Computed values

ZrSnSe4 (Imm2); r2SCAN+rVV10; calculated band gap 0.49 eV
VHg (R-3m); SCAN+rVV10 (remark: not the ground state; doubtful: it relaxed to a cell whose proportions differ from the given one's by over 8%); net moment 1.33 μB/atom
W2N3 (P63/mmc), at 3 GPa; HSE03; density of states within about 0.2 eV of the Fermi level 0.294 states/eV per atom
spinel MgNi2O4; SevenNet-0 (machine-learned potential); lowest optical phonon at the zone centre (negative if imaginary) -167.7 cm⁻¹